Simulation summary

* LiSr4Ta3O12 (Im-3m): vdW-DF-C09 (remark: doubtful: it includes the strain energy of another functional's geometry) ΔE_f -3.3 eV atom⁻¹
* BiMgO3 (R3): DFT-HSE06 ΔE_f -1.6 eV atom⁻¹